Simulation summary

| compound | space group | functional | result |
|---|---|---|---|
| PtCoSr₂N | P4/mmm | r²SCAN | imaginary part of the interband dielectric function at 0.5 eV 17; imaginary part of the interband dielectric function at 0.75 eV 20; imaginary part of the interband dielectric function at 1 eV 23; imaginary part of the interband dielectric function at 1.25 eV 15; imaginary part of the interband dielectric function at 1.5 eV 13; imaginary part of the interband dielectric function at 2 eV 18 |
| Bi₅AgS₈ | F4̄3m | r²SCAN+rVV10 | average Bader volume of Ag 24.9 Å3; average Bader volume of Bi 23.2 Å3; average Bader volume of S 30.7 Å3 |
| Zn₁₁IrZr | C2/m | r²SCAN | imaginary part of the interband dielectric function at 3 eV 19; imaginary part of the interband dielectric function at 5 eV 8.3 |
| GaPt₂La₂ | Cmmm | r²SCAN | real permittivity ε′ at 633 nm -3.3; ε2 at 633 nm 15 |
| PuRhRbS₃ | P2₁/m | r²SCAN+rVV10 | nearest-neighbour bond length d(Rh–S) 2.30 Å; nearest-neighbour bond length d(Pu–S) 2.69 Å; nearest-neighbour bond length d(Rb–S) 3.33 Å |
| Zn₂CuNi₆ | C2/m | r²SCAN | elastic constant C46 -3.9 GPa |
| VNa₈P₄ | Fd3̄m | r²SCAN | volume per atom 23 Å³/atom |
| Y₄La₃ | I4/mmm | r²SCAN | formation energy 0.0 eV atom⁻¹ |
| FeAsO4 | P-1 | r²SCAN+U | ratio of bulk to shear moduli (K/G) 1.28; P-wave velocity VP 4.36 km s⁻¹; transverse elastic wave velocity vt 2.70 km s⁻¹; mean sound velocity vm 2.98 km s⁻¹; TD 370 K; κph,min 0.95 W/(m·K) |
| Li₂K₂P₂O₇ | C2/c | r²SCAN | average partial charge on potassium by Bader partitioning 0.87 e; average partial charge on lithium by Bader partitioning 0.91 e; average partial charge on phosphorus by Bader partitioning 3.85 e; average partial charge on oxygen by Bader partitioning -1.61 e |
| ZrKCs₂F₆ | R3̄ | r²SCAN | volume per atom 20 Å³/atom |
| AlFe₃Zr₂ | R3̄m | r²SCAN | d ln μ/d ln V of the magnetic moment μ 1.26; inverse volume compressibility 130 GPa |